DFT results

formula; case; theory; remark; maximum energy along the proposed reaction path, relative to the gas-phase reactant [eV]
the reaction Ni(CH2CHCH2)(Cp)* → Ni(Cp)* + CH2CHCH2* on Ni/Si-terminated NiSi(111) precovered with 7.8 Ni per nm²; 1.16 nm² cell; RPBE//rev-vdW-DF2; "the barrier may be far too high, as the top wasn't joined to the reactant; a lower path, on which other bonds change too, may exist; no saddle, as the path falls straight to the products; the top lies below the separated reactants or products"; -1.54
elementary step Al(C2H5)3* + * → Al(C2H5)2* + C2H5* on Al-terminated Ni2Al3(10-11); -; RPBE//rev-vdW-DF2; "no saddle, as the path falls straight to the products; a reactant or product has no intact minimum"; -0.32
MoO2I2(a) → MoO2I(a) + I(a) on the Mo(110) surface with a preadsorbed silicon density of 10.7 atoms/nm²; 1.12 nm² surface supercell; RPBE//rev-vdW-DF2; "no saddle, and the path may rise further; a reactant or product has no intact minimum"; -1.41
the reaction RhCl(CO)2* → RhCl(CO)* + CO* on Si-terminated MnP-type RhSi(011) (axes b < a < c) precovered with 7.6 CH3 per nm²; 1.58 nm² cell; RPBE//rev-vdW-DF2; "the layer rearranges into a higher form than its reference, and a lower one may exist; the search may have missed a lower arrangement of the layer; the barrier may be far too high, as the top wasn't joined to the reactant; no saddle, as the path falls straight to the products"; 0.94
bond scission in Ru(CH2CHCHCH2)(CO)3* to give Ru(CO)3* and CH2CHCHCH2* on Ru(0001) with a pre-existing NH adlayer of density 7.5 nm⁻²; 1.59 nm² surface supercell; RPBE//rev-vdW-DF2; "the layer has a lower arrangement that the search missed; no saddle, and the path may rise further"; 0.63